Calculated properties

Cl-covered GaAs(110) at a coverage of 11.8 Cl atoms/nm², starting from the clean surface, 1.35 nm² surface cell / r2SCAN+rVV10 (remark: a rebuilt layer, which a real surface needn't reach; from a provisional projection) / mean ICOHP of the intact back bonds to As before the modification (lifted surface Ga bonded to 3 Cl of the added atoms) -5.55 eV / mean ICOHP of the intact back bonds to As after the modification (lifted surface Ga bonded to 3 Cl of the added atoms) -5.17 eV